Calculated properties

HSE06 gives Ti on Hf's site next to Zr on Hf's site in monoclinic HfO2 (space group P21/c) (charge -1, spin 1/2, about C1 symmetry, nucleus: Hf with 7 O at 2.07 to 2.26 Å, 3.41 Å from the atom with the most spin) (remark: hardly checked against measurements for such a metal; the isotropic part lacks core polarization) a ¹⁷⁷Hf Fermi contact hyperfine interaction of 4.97 MHz and a dipolar ¹⁷⁷Hf hyperfine coupling constant T (A∥ = a_iso + 2T) of -0.14 MHz.